Calculated properties

When the Si2H6* → 2SiH3* step on Si-terminated Mo3Si(110) + 5.9 I/nm² (simulation cell of 1.35 nm² in the surface plane) is calculated with harmonic transition-state theory on RPBE//rev-vdW-DF2 (remark: an adsorbed state may be short-lived; the layer rearranges into a higher form than its reference, and a lower one may exist), the log10 of the backward rate constant in s⁻¹ (300 °C, per site at unit coverages) is 3.6.
We ran ωB97X-D3(BJ) on TS(Rh(CH2CHCH2)3 + Si2Cl6 → Rh(CH2CHCH2)2(SiCl3) + SiCl3CH2CHCH2, gas-phase silylation) (reaction path with 2S+1 = 1) and found that its Si-C distance (forming bond) is 1.88 Å and its Si-C Mayer bond order (forming bond) is 1.05.
When the reaction Ni(EtCp)2* → Ni(cyclo[C(CHCH3)CHCHCHCH])(EtCp)* + H* on Ni/Si-terminated NiSi(111) precovered with 2.6 N(CH3)2 per nm² (simulation cell of 1.54 nm² in the surface plane) is calculated with rev-vdW-DF2, the C-H distance in the transition state (breaking bond) is 1.57 Å, the magnitude of the transition state's imaginary frequency (rigid slab) is 774 cm-1, the net Bader charge on the adsorbate in the transition state is -0.76 e and the zero-point correction to the forward barrier is -0.17 eV.
When a Ga atom (bonded to 4 O; 3.71 Å from the defect) at interstitial H (charge +1; as a hydroxyl; nearest metals Ga at 2.4 Å, Ga at 2.4 Å, Ga at 2.8 Å, Zn at 2.9 Å and Ga at 3.0 Å) in amorphous Ga-Zn-O with Ga:Zn = 5:1 is calculated with DFT (r2SCAN) (remark: such values missed their lab check; a learned potential made the glass), the quadrupole coupling C_Q of ⁷¹Ga is 10.1 MHz and the field-gradient asymmetry η is 0.42.
When a single Cr adatom at a close-packed step of Pt(100) is calculated with RPBE (remark: the same calculation in r2SCAN+rVV10 missed its lab check on barriers), the hopping barrier along the step's foot is 0.609 eV, the barrier for descending the step by a hop, from its upper edge is 0.939 eV and the barrier for descending the step by exchange, from its upper edge is 0.484 eV.
We ran HSE06 on r2SCAN geometries on a Zn atom (bonded to 4 O; 3.55 Å from the defect) at an O vacancy holding two H (charge +2; as one H on metal and a hydroxyl; the missing O was bonded to 1 Ga and 3 Zn; nearest metals Zn at 1.7 Å, Zn at 2.0 Å, Zn at 2.9 Å, Ga at 3.0 Å and Zn at 3.1 Å) in amorphous Ga-Zn-O with Ga:Zn = 1:2 (remark: such values missed their lab check; a learned potential made the glass; includes a lasting rearrangement of the glass) and found that its quadrupole coupling C_Q of ⁶⁷Zn is -44.7 MHz.
We ran PBEsol (partly with r2SCAN force constants) + T-matrix on substitutional Zn in cubic diamond (carbon) (+1 charge state with 3 unpaired e⁻) (remark: not checked against measurements; leaves out scattering by the defect's spin or reorientation; from a small supercell, whose images affect the defect strongly) and found that its lowest resonant phonon-scattering frequency (sharp or broad, from the scattering phase shifts) is 7.0 THz.
When Y on the Zr site in zircon (ZrSiO4) (μ_tot(q = +1) = 2 μB, μ_tot(q = 0) = 1 μB) is calculated with HISS (remark: such barriers missed their lab check, and real ones can be far lower), the classical capture barrier from the configuration-coordinate curves (hole capture at charge 0) is 0.12 eV.
We ran RPBE//rev-vdW-DF2 on the surface reaction H2O(ads) + O(ads) → 2 OH(ads) on Al-terminated Ni2Al3(10-11) and found that its activation barrier from the separately adsorbed reactants is 0.17 eV.
When K impurity in palladium silicide (space group P-62m) (element-rich limits at μi = μi(pure element) or where a vacancy formation energy reaches zero, other compounds neglected) is calculated with DFT (r2SCAN) (remark: this method missed its lab check; this route is in doubt), the equilibrium activation energy of diffusion by Pd vacancies, from its most stable site (Pd-rich) is 3.55 eV and the equilibrium activation energy of diffusion by Pd vacancies, from its most stable site (Si-rich) is 1.27 eV.
We ran r2SCAN+rVV10 on the reaction Ge-Ge + H2 → Ge-H + H-Ge of one molecule with one Ge-Ge bond in amorphous GeSe (at one 2.65 Å bond picked for a low transition state, with the attacked Ge bonded to 2 Se and 2 Ge, and the leaving Ge to 2 Se and 2 Ge at angles of 92°, 114° and 116° to the bond, with the molecule beside it, before it reacts) (remark: a learned potential made the glass) and found that its Bader charge of the attacked Ge is 0.49 e, its Bader charge of the leaving Ge is 0.49 e, its Bader charge of the molecule's attacking H is -0.05 e and its Bader charge of the transferred H is 0.01 e.
We ran rev-vdW-DF2 on AlH(CH3) adsorbed on Al/Ni-terminated NiAl(110) precovered with 1.2 iPr-amd per nm² (1.64 nm² cell, iPr-amd: N,N'-diisopropylacetamidinate) and found that its net Bader charge on the adsorbate is 0.52 e, its work function change on adsorption is 0.00 eV and its highest harmonic wavenumber of the adsorbate is 3011 cm-1.
When thermal ALD of CuAl2 on Al-terminated θ-CuAl2(001) from Cu(hfac)(cod), then Al(N(CH3)2)3, then H2 (doses: 10 Pa for 2 s then 100 Pa for 10 s then 100 Pa for 10 s, with 5 s purges, cod: 1,5-cyclooctadiene, hfac: hexafluoroacetylacetonate) is calculated with a mean-field microkinetic model on r2SCAN+rVV10//rev-vdW-DF2 (worse than guessing on published processes) (remark: this model missed its lab check; the precursor already loosens a ligand as it lands; the model has no sink for the precursor's carbon, so any that stays limits growth; saturation is unsure, as dense layers rebuild the surface; no growth of CuAl2, with solid C favoured; that may be false, as this functional puts deposition too far uphill), the net Al growth per cycle (300 °C) is 0.00 atoms/nm², the net Cu growth per cycle (300 °C) is 0.00 atoms/nm², the net Al growth per cycle (400 °C) is 0.012 atoms/nm² and the net Cu growth per cycle (400 °C) is 0.055 atoms/nm².
When N at a vacancy trap on the Ir sublattice of iridium dioxide (space group P4_2/mnm) is calculated with DFT (r2SCAN) (remark: not checked against measurements), the log10 of the vacancies per host atom needed to trap half of the N (100 °C) is -37.4, the log10 of the vacancies per host atom needed to trap half of the N (400 °C) is -20.8 and the log10 of the vacancies per host atom needed to trap half of the N (800 °C) is -13.1.
We ran DFT (PBEsol) on Au at the Σ17 (410)[001] symmetric tilt grain boundary in fcc Cu (one solute atom per 0.79 nm²) (remark: the same calculation in r2SCAN missed its lab check) and found that its segregation energy from a substitutional site in bulk Cu (negative if bound) (most stable site) is -0.74 eV.
We ran optB88-vdW//rev-vdW-DF2 on the reaction NiCp(NO)* → Ni(NO)* + (Cp)* on Ni-terminated δ-Ni2Si(100) (axes b < a < c) precovered with 13.4 Si per nm² (simulation cell of 1.05 nm² in the surface plane) (remark: the same calculation in rev-vdW-DF2 missed its lab check on clean surfaces' barriers; the barrier may be too high, as the path starts above the reactants' lowest state; the surface itself rearranges; DFT didn't follow the whole path) and found that its energy of the transition state relative to the gas-phase reactant is -1.34 eV.
When an O atom (bonded to 4 In at 2.13 to 2.35 Å) in amorphous In-Ga-Zn oxide (In:Ga:Zn = 4:1:1) (defect-free, quenched sample 5) is calculated with HSE06 on r2SCAN geometries (remark: such values missed their lab check; a learned potential made the glass; the sign means little, as η is near 1), the quadrupole coupling C_Q of ¹⁷O is -2.81 MHz.
We ran DFT (r2SCAN) on a Ga atom (bonded to 4 O; 2.88 Å from the defect) at an O vacancy (charge +2; the missing O was bonded to 2 In and 1 Ga; nearest metals In at 2.2 Å, In at 2.2 Å, Ga at 2.9 Å, In at 3.1 Å and Ga at 3.2 Å) in amorphous In-Ga-O with In:Ga = 2:1 (remark: such values missed their lab check; a learned potential made the glass) and found that its quadrupole coupling C_Q of ⁷¹Ga is -13.7 MHz and its field-gradient asymmetry η is 0.78.
When the complex formed by Sn on the Ga site and a Ga vacancy in α-gallium(III) nitride (charge 0, spin 1, about Cs symmetry, nucleus: Sn with 4 N at 1.98 to 2.11 Å, part of the defect, 4.62 Å from the atom with the most spin) is calculated with hybrid DFT (HSE06) (remark: the isotropic part lacks core polarization), the isotropic ¹¹⁹Sn hyperfine coupling a is 14.2 MHz and the axial ¹¹⁹Sn hyperfine coupling b (A∥ = a + 2b) is -0.71 MHz.
When the reaction Si-O + HCl → Si-Cl + H-O of one molecule with one Si-O bond in a-Si4O5N2 (at the transition state for one 1.63 Å bond selected for low TS energy, attacked Si coordinated to 3 O and 1 N, leaving O to 2 Si at 131° to that bond) is calculated with r2SCAN+rVV10 (remark: a learned potential made the glass; the attacked bond doesn't fully break), the Bader charge of the attacked Si is 3.18 e, the Bader charge of the leaving O is -1.56 e, the Bader charge of the molecule's Cl is -0.72 e and the Bader charge of the transferred H is 0.66 e.
We ran ωB97M-V/SMD//B3LYP-D4 on the first intermediate of F⁻ attack on the Si-N bond of the silicon nitride cluster model SiF3-NHSiH3 in aqueous solution (6 further explicit waters, etchant at 1 mol/L, associative path; at this point: adduct) and found that its Si-N Wiberg bond order (bond to the leaving group) is 0.75, its intrinsic atomic orbital charge on the central Si is 2.00 e and its intrinsic atomic orbital charge on the leaving N is -1.19 e.
We ran DFT (r2SCAN) on a free-standing 1.79 nm thick (001) film of PtSi (space group Pnma) (24 atomic layers, both faces Si-terminated and cut 0.66 Å above the next Pt layer) (remark: not checked against measurements) and found that its excess energy over the bulk crystal (0 K) is 0.167 eV/atom and its excess energy per nominal surface area (0 K) is 1.58 J/m².
When the reaction C2H5* + H* → C2H6(g) (recombinative desorption) at two top atoms that face each other across a trough (In-C2H5 and As-H) on otherwise clean InAs(110) surface (1.57 nm² slab cell) is calculated with transition-state theory on rev-vdW-DF2//r2SCAN+rVV10 (remark: r2SCAN+rVV10 missed its lab check on barriers), the log10 of the rate constant of crossing the barrier in s⁻¹ (400 °C) is 6.7, the log10 of the rate constant of crossing the barrier in s⁻¹ (550 °C) is 7.7 and the log10 of the rate constant of crossing the barrier in s⁻¹ (700 °C) is 8.5.
We ran CCSD(T)//ωB97X-D3(BJ) on the gas-phase dissociative electron attachment e⁻ + Hf(NMe2)(OH)3 → Hf(OH)3⁻ + NMe2 (remark: not checked against measurements) and found that its thermochemical threshold energy at 0 K is 3.45 eV.
When an O atom (bonded to 1 Ga and 2 Zn; to 1 In and 2 Zn without the defect; 2.90 Å from the defect) at an O vacancy holding two H (charge 0; as two H on metals; the missing O was bonded to 1 In, 1 Ga and 1 Zn; nearest metals Ga at 1.7 Å, Zn at 2.0 Å, In at 2.6 Å, Zn at 3.0 Å and In at 3.6 Å) in amorphous InGaZnO4 of low density (5.24 g/cm³) is calculated with DFT (r2SCAN) (remark: not checked against measurements; a learned potential made the glass; includes a lasting rearrangement of the glass; with the core hole its sign may differ), the initial-state O 1s binding-energy shift (relative to its element's mean in the defect-free film) is 0.09 eV and the initial-state O 1s binding-energy shift (relative to the same atom without the defect) is 0.55 eV.
We ran PBEsol on r2SCAN geometries on Ge impurity in zirconium disilicide (space group Cmcm) (element-rich limits at μi = μi(pure element) or where a vacancy formation energy reaches zero, other compounds neglected) (remark: not checked against measurements) and found that its equilibrium activation energy of diffusion as an interstitial, from its most stable site (Zr-rich) is 5.45 eV and its equilibrium activation energy of diffusion as an interstitial, from its most stable site (Si-rich) is 4.31 eV.
We ran DD-RSH-CAM on interstitial Fe in rhombohedral indium monoselenide (remark: a lower state may be missing; less sure for a partly filled d or f shell; a charge may not be stable; this method missed its lab check) and found that its transition level above valence band (+2/+1) is 1.20 eV, its transition level below conduction band (+2/+1) is 0.25 eV, its transition level above valence band (+1/0) is 1.35 eV and its transition level below conduction band (+1/0) is 0.10 eV.
When one impact of a neutral 25 eV Ar atom on Si(100)-(2×1), with one Br on each dimer atom (incident along the normal, aimed at a point 0.1 Å from the middle of the widest gap between the top atoms, on a line that passes 1.90 Å from Si 1.2 Å below the top and 0.15 Å from Si 2.5 Å below the top, slab at 0 K, at the moment of the greatest force on the projectile) is calculated with r2SCAN+rVV10 on r2SCAN geometries (remark: not checked against measurements; one trajectory, not a mean), the potential energy (relative to the slab at rest and the projectile far away) is 13.57 eV.
We ran DFT (r2SCAN) on the complex formed by Si on the Al site and a N vacancy in wurtzite aluminum nitride (space group P6_3mc) (μ_tot(q = +3) = 1 μB, μ_tot(q = +2) = 0 μB, q = +3 in a metastable atomic configuration) (remark: one charge is never the lowest (negative U); the pair isn't bound at some charges; one charge would lose its carrier to a band) and found that its mass-weighted displacement ΔQ between the charge states (+3/+2) is 2.72 amu^½ Å and its largest displacement of an atom between the charge states (+3/+2) is 0.40 Å.
We ran DFT (r2SCAN) on an O atom (bonded to 2 In, 1 Ga and 1 Zn; 2.99 Å from the defect) at an O vacancy with two H 2.2 and 4.7 Å away (charge +2; as one H on metal and a hydroxyl; the missing O was bonded to 2 In, 1 Ga and 1 Zn; the metals nearest to the vacant site are Zn at 2.0 Å, Ga at 2.1 Å, In at 2.5 Å, In at 2.9 Å and Ga at 3.2 Å) in amorphous In-Ga-Zn oxide (In:Ga:Zn = 1:2:1) (remark: such values missed their lab check; a learned potential made the glass) and found that its quadrupole coupling C_Q of ¹⁷O is 2.15 MHz and its field-gradient asymmetry η is 0.47.
We ran r2SCAN on HSE06 geometries on the complex formed by a native O interstitial and a native O interstitial in o-hafnia (space group Pca2_1) (charge +1, spin 1/2, about C1 symmetry, nucleus: O with 1 O at 1.32 Å and 3 Hf at 2.15 to 2.80 Å, part of the defect, 1.32 Å from the atom with the most spin) (remark: this charge is never the stable one; the electron may be partly the host's own; in a test radical the isotropic part was over 25% off the all-electron value) and found that its isotropic ¹⁷O hyperfine coupling a is -36.1 MHz and its axial ¹⁷O hyperfine coupling b (A∥ = a + 2b) is -49.4 MHz.
We ran r2SCAN on r2SCAN+rVV10 geometries on a surface O atom (bonded to Si, and to Si of the adsorbate; 0.3 Å below the adsorbate-free surface's top heavy atom) beside the adsorbed product of the step O-SiHMe(OEt)* + O3 → O-SiH(OEt)(OOOMe)* (earlier: SiHMe(OEt)2 binds at O-H and loses OEt as EtOH) on (101) surface of α-cristobalite SiO2 with a single-silanol density of 4.9 nm⁻² (θ = 0.61 nm⁻²) (remark: the product may have lower forms) and found that its Bader charge of O (ground state) is -1.63 e and its Bader charge of O (with the core hole, counting its charge) is -0.91 e.